DFT results

Calculations on rhombohedral PN2H (R3, No. 146) (wavelength: 532) with at 532 nm, r2SCAN carried to HSE06's gap by Miller's rule yield a largest phase-matched effective d at 532 nm of 0.00 pm/V, a phase-matched d²/n³ at 532 nm of 0.00 pm²/V², a powder's d at 532 nm of 3.16 pm/V and a d for like polarisations at 532 nm in the best direction of 4.67 pm/V.